DFT results

Hf₃S₂Se₂Te₂ in P3m1 | MS2 | calculated E_gap 0.00 eV
C2H12Ga2N2 in P21/c, at 1 GPa | HSE06+D3 | calculated E_gap 6.01 eV
Ca5TaSb3O15 in P3m1 | HSE06 | calculated E_gap 3.18 eV
K₂CaSnSe₄ in P2/m | HSE06 | calculated E_gap 0.80 eV
GaBSb₂ in P4̄m2 | TASK | calculated E_gap 0.30 eV
Fe₂AgAl₃ in P4/mmm | HSE03 | calculated E_gap 0.00 eV
BaPb₂Te₃ in P3̄m1, -1% biaxial strain in the (0001) plane | evGW0@PBEsol | calculated E_gap 1.79 eV
SnPd2Cu in P4/mmm | MVS | calculated E_gap 0.00 eV